First-principles data

With r2SCAN+rVV10, we obtain for Co1 P1 Sr1 in P4/nmm, No. 129 a ħω_p (intraband, unscreened) of 2.90 eV, a lowest bare plasma energy over all polarisations of 2.10 eV, a lowest plasmon energy of 14.13 eV, a localised surface plasmon Q factor (−ε1/ε2) for 633 nm light of 0.17, an absorptance averaged over the solar spectrum in the opaque limit of 48 % and a light transmittance τv of a 10 nm layer of 45 %.
Calculations on Mo2 V1 W5 in I4/mmm, No. 139 with DFT-r2SCAN yield a ħω_p (intraband, unscreened) of 7.10 eV, a lowest plasmon energy of 15.61 eV, a localised surface plasmon Q factor (−ε1/ε2) for 633 nm light of 0.05, an absorptance averaged over the solar spectrum in the opaque limit of 37 %, a light transmittance τv of a 10 nm layer of 19 % and a width of the hyperbolic region of 0.00 eV.